At the DFT (PBE) level, WSiC2 (P6_3mc) shows a c33 of 462.6 GPa and a c44 of 84.69 GPa.

According to rigid-ion Morse (force field), MgZnO2 (P3m1) has a mean atomic volume of 11.8 Å³/atom.

According to PET-OMat-S (machine-learned potential), Ga4AlP5 (R3m) (-1.5% biaxial strain parallel to (0001)) has a ΔE vs. the undeformed cell of 5.349 meV/atom and an avg. in-plane stress (+ = tension) of -2.805 GPa.

At the hybrid DFT (HSE06) level, Ce3ZrO8 (P4/mmm) (started as P4/mmm) shows a calculated min. direct gap of 3.670 eV.